Calculated properties

FeOCl-type zirconium nitride iodide; rev-vdW-DF2; volume: 24.3 Å³ per atom
potassium aluminum sulfate (P-3m1, #164); G0W0 with the Bethe-Salpeter equation (from r2SCAN); calculated optical gap by G0W0 and the Bethe-Salpeter equation: 8.55 eV; energy of the lowest direct exciton by G0W0 and the Bethe-Salpeter equation: 8.58 eV; calculated binding energy of the exciton that the optical gap counts: 1.19 eV
BaI3Sr (P3m1, #156); r2SCAN+rVV10; volume: 42.1 Å³ per atom
ClEuI (P4/nmm, #129); r2SCAN+U, with Eu²⁺ and U = 5 eV; band gap with the 4f electrons by r2SCAN+U: 3.29 eV
BCa2Re2Si2 (I4/mmm, #139); r2SCAN; volume: 18.4 Å³ per atom
Ge2Mn2Np (I4/mmm, #139); r2SCAN; energy of formation: -0.51 eV per atom
RaFeO3 (P-3m1); r2SCAN+U; density: 7.36 g/cm³; energy above competing phases: 48 meV/atom
AsLa4P2 (Cmc21, #36); r2SCAN; net moment: 0.10 μB per atom
EuMg2Pd (Cmcm, #63); PBE; net moment: 1.78 μB per atom
V3Ga (Fm-3m); r2SCAN; net moment: 0.00 μB per atom
GeOsTa (F-43m, #216); PBE; density: 13.37 g/cm³; energy above competing phases: 118 meV/atom; cohesive energy: 6.85 eV/atom; states at Fermi level: 1.31 per eV per atom
Ni7O8 (P4/mmm, #123); PBE+U; density: 5.98 g/cm³; states at Fermi level: 0.49 per eV per atom
BeCa2Pd3 (R-3m, #166); r2SCAN; density: 6.46 g/cm³; energy above competing phases: 1 meV/atom; cohesive energy: 4.01 eV/atom; states at Fermi level: 0.30 per eV per atom
AgCl7Ni2 (P-3, #147); r2SCAN; largest atomic moment: 1.58 μB; magnetisation: 0.10 T; lead of parallel spins over the best other order: -7 meV per magnetic atom
selenium dioxide (Pbcm, #57); r2SCAN+rVV10; shear modulus: 21.1 GPa; Young's modulus: 51.8 GPa
Cs3O18Sb5Zn4 (C2, #5); r2SCAN+rVV10; energy of formation: -1.68 eV per atom